DFT results

Compound & Functional & Remark & Result \\
\hline
Sb$_2$Te$_2$Se(0001) (R$\bar{3}$m) on top of HfO$_2$(010) (Pbca) & r2SCAN+rVV10 with HSE06 band edges & - & hole barrier from Sb$_2$Te$_2$Se into HfO$_2$ 3.24 eV; electron barrier from HfO$_2$ into Sb$_2$Te$_2$Se -2.56 eV \\
MoTe$_2$(0001) (P6$_3$/mmc) on top of ZnTe(100) (F$\bar{4}$3m), lattice match 2 & r2SCAN+rVV10 with HSE06 band edges & - & hole barrier from MoTe$_2$ into ZnTe -0.509 eV; electron barrier from ZnTe into MoTe$_2$ -1.33 eV \\
I4/mmm Ca4Bi2O(001) on P-3m1 La2O3(0001) & r2SCAN+rVV10 with HSE06 band edges & - & hole barrier from Ca$_4$Bi$_2$O into La$_2$O$_3$ 3.30 eV; electron barrier from La$_2$O$_3$ into Ca$_4$Bi$_2$O -1.05 eV \\
GeTe(100) (Fm$\bar{3}$m) on top of In$_4$Se$_3$(010) (Pnnm) & r2SCAN+rVV10 with HSE06 band edges & - & hole barrier from GeTe into In$_4$Se$_3$ 0.583 eV; electron barrier from In$_4$Se$_3$ into GeTe 0.241 eV \\
BaTiO$_3$(11$\bar{2}$0) (R3m) on top of Cu$_2$WS$_4$(001) (I$\bar{4}$2m) & r2SCAN+rVV10 with HSE06 band edges & - & hole barrier from BaTiO$_3$ into Cu$_2$WS$_4$ -0.687 eV; electron barrier from Cu$_2$WS$_4$ into BaTiO$_3$ 0.678 eV \\
RbCl(110) (Fm$\bar{3}$m) on top of ZrOS(110) (P2$_1$3) & r2SCAN+rVV10 with HSE06 band edges & - & hole barrier from RbCl into ZrOS -1.76 eV; electron barrier from ZrOS into RbCl 1.05 eV \\
HfZrO$_4$(001) (P2$_1$) [ferroelectric hafnia (100)] on top of HfO$_2$(010) (Pbca) & r2SCAN+rVV10 with HSE06 band edges & - & hole barrier from HfZrO$_4$ into HfO$_2$ 0.285 eV; electron barrier from HfO$_2$ into HfZrO$_4$ -0.00469 eV \\
ZrSe$_3$(001) (P2$_1$/m) on top of TaON(100) (P2$_1$/c) & r2SCAN+rVV10 with HSE06 band edges & - & hole barrier from ZrSe$_3$ into TaON 1.91 eV; electron barrier from TaON into ZrSe$_3$ -0.218 eV \\
Ba$_2$BiSbO$_6$(11$\bar{2}$0) (R$\bar{3}$) on top of CuInS$_2$(101) (I$\bar{4}$2d), lattice match 2 & r2SCAN+rVV10 with HSE06 band edges & - & hole barrier from Ba$_2$BiSbO$_6$ into CuInS$_2$ -1.27 eV; electron barrier from CuInS$_2$ into Ba$_2$BiSbO$_6$ 0.246 eV \\
RbDyS$_2$(0001) (R$\bar{3}$m) on top of Al$_2$O$_3$(0001) (R$\bar{3}$c) & r2SCAN+rVV10 with HSE06 band edges & 4f levels left out & hole barrier from RbDyS$_2$ into Al$_2$O$_3$ 2.58 eV; electron barrier from Al$_2$O$_3$ into RbDyS$_2$ -2.48 eV \\
BaHI(001) (P4/nmm) on top of In$_2$O$_3$(100) (Ia$\bar{3}$) & r2SCAN+rVV10 with HSE06 band edges & - & hole barrier from BaHI into In$_2$O$_3$ 1.72 eV; electron barrier from In$_2$O$_3$ into BaHI 2.61 eV \\
Fm-3m Mg2Si(111) on I4/mmm BaO2(001) & r2SCAN+rVV10 with HSE06 band edges & - & hole barrier from Mg$_2$Si into BaO$_2$ 3.20 eV; electron barrier from BaO$_2$ into Mg$_2$Si -0.118 eV \\
As$_2$Te$_3$(100) (C2/m) on top of CaF$_2$(111) (Fm$\bar{3}$m) & r2SCAN+rVV10 with HSE06 band edges & - & hole barrier from As$_2$Te$_3$ into CaF$_2$ 4.78 eV; electron barrier from CaF$_2$ into As$_2$Te$_3$ -4.05 eV \\
InSb(110) (F$\bar{4}$3m) on top of MgF$_2$(110) (P4$_2$/mnm) & r2SCAN+rVV10 with HSE06 band edges & - & hole barrier from InSb into MgF$_2$ 6.42 eV; electron barrier from MgF$_2$ into InSb -3.12 eV \\
LiC(011) (Immm) on top of In$_4$Sn$_3$O$_{12}$(001) (P$\bar{1}$) & r2SCAN+rVV10 with HSE06 band edges & - & hole barrier from LiC into In$_4$Sn$_3$O$_{12}$ 0.561 eV; electron barrier from In$_4$Sn$_3$O$_{12}$ into LiC 2.42 eV \\
P3121 Te(10-10) on P63/mmc Li3As(10-11) & r2SCAN+rVV10 with HSE06 band edges & - & hole barrier from Te into Li$_3$As 0.368 eV; electron barrier from Li$_3$As into Te -0.302 eV \\
TiO$_2$(110) (P4$_2$/mnm) on top of BPO$_4$(100) (I$\bar{4}$) & r2SCAN+rVV10 with HSE06 band edges & - & hole barrier from TiO$_2$ into BPO$_4$ 2.51 eV; electron barrier from BPO$_4$ into TiO$_2$ -3.76 eV \\
R-3m Ba2PCl(0001) on Fddd RuAl2(001) & r2SCAN+rVV10 with HSE06 band edges & - & hole barrier from Ba$_2$PCl into RuAl$_2$ -0.661 eV; electron barrier from RuAl$_2$ into Ba$_2$PCl 0.561 eV \\
P63/mmc BN(0001) on F-43m CuI(110) & r2SCAN+rVV10 with HSE06 band edges & - & hole barrier from BN into CuI -0.762 eV; electron barrier from CuI into BN 2.20 eV \\
Cu$_2$CdSiTe$_4$(110) (I$\bar{4}$2m) on top of RbHoSe$_2$(10$\bar{1}$4) (R$\bar{3}$m) & r2SCAN+rVV10 with HSE06 band edges & 4f levels left out & hole barrier from Cu$_2$CdSiTe$_4$ into RbHoSe$_2$ 0.449 eV; electron barrier from RbHoSe$_2$ into Cu$_2$CdSiTe$_4$ -0.975 eV \\
ZnS(110) (F$\bar{4}$3m) on top of NaI(110) (Fm$\bar{3}$m) & r2SCAN+rVV10 with HSE06 band edges & - & hole barrier from ZnS into NaI 0.498 eV; electron barrier from NaI into ZnS -0.566 eV \\
BaTiO$_3$(110) (P4mm) on top of Ga$_7$Te$_{10}$(01$\bar{1}$2) (R32) & r2SCAN+rVV10 with HSE06 band edges & - & hole barrier from BaTiO$_3$ into Ga$_7$Te$_{10}$ -2.75 eV; electron barrier from Ga$_7$Te$_{10}$ into BaTiO$_3$ -0.949 eV \\
CuAlSe$_2$(101) (I$\bar{4}$2d) on top of BaCO$_3$(001) (Pnma) & r2SCAN+rVV10 with HSE06 band edges & - & hole barrier from CuAlSe$_2$ into BaCO$_3$ 1.66 eV; electron barrier from BaCO$_3$ into CuAlSe$_2$ -2.29 eV \\
P-3m1 CaMg2As2(10-11) on I-42d CuGaSe2(101) & r2SCAN+rVV10 with HSE06 band edges & - & hole barrier from CaMg$_2$As$_2$ into CuGaSe$_2$ 0.715 eV; electron barrier from CuGaSe$_2$ into CaMg$_2$As$_2$ 1.19 eV \\
GeTe(111) (Fm$\bar{3}$m) on top of Li$_2$CN$_2$(100) (I4/mmm) & r2SCAN+rVV10 with HSE06 band edges & - & hole barrier from GeTe into Li$_2$CN$_2$ 1.88 eV; electron barrier from Li$_2$CN$_2$ into GeTe -2.75 eV \\
MgMoN$_2$(0001) (P6$_3$/mmc) on top of Li$_2$O(111) (Fm$\bar{3}$m) & r2SCAN+rVV10 with HSE06 band edges & - & hole barrier from MgMoN$_2$ into Li$_2$O 4.84 eV; electron barrier from Li$_2$O into MgMoN$_2$ -0.548 eV \\
ZnS(111)A (F$\bar{4}$3m) on top of AgScSe$_2$(10$\bar{1}$0) (P$\bar{3}$m1) & r2SCAN+rVV10 with HSE06 band edges & - & hole barrier from ZnS into AgScSe$_2$ -1.75 eV; electron barrier from AgScSe$_2$ into ZnS 0.299 eV \\
CaNb$_2$O$_4$(100) (Pbcm) on top of BaSnO$_3$(100) (Pm$\bar{3}$m) & r2SCAN+rVV10 with HSE06 band edges & - & hole barrier from CaNb$_2$O$_4$ into BaSnO$_3$ 3.03 eV; electron barrier from BaSnO$_3$ into CaNb$_2$O$_4$ 2.54 eV \\
TlAlF$_4$(001) (P4/mmm) on top of NdN(100) (Fm$\bar{3}$m) & r2SCAN+rVV10 with HSE06 band edges & 4f levels left out & hole barrier from TlAlF$_4$ into NdN -3.14 eV; electron barrier from NdN into TlAlF$_4$ 1.63 eV \\
CaO(100) (Fm$\bar{3}$m) on top of MgTa$_2$O$_6$(100) (P4$_2$/mnm) & r2SCAN+rVV10 with HSE06 band edges & - & hole barrier from CaO into MgTa$_2$O$_6$ 3.61 eV; electron barrier from MgTa$_2$O$_6$ into CaO 4.48 eV \\
Sb$_2$S$_3$(101) (Pnma) on top of KYS$_2$(10$\bar{1}$1) (R$\bar{3}$m) & r2SCAN+rVV10 with HSE06 band edges & - & hole barrier from Sb$_2$S$_3$ into KYS$_2$ 0.612 eV; electron barrier from KYS$_2$ into Sb$_2$S$_3$ -0.855 eV \\
BaB$_2$Se$_6$(001) (Cmce) on top of Cu$_2$GeSe$_3$(010) (Cc) & r2SCAN+rVV10 with HSE06 band edges & - & hole barrier from BaB$_2$Se$_6$ into Cu$_2$GeSe$_3$ -0.605 eV; electron barrier from Cu$_2$GeSe$_3$ into BaB$_2$Se$_6$ 1.50 eV \\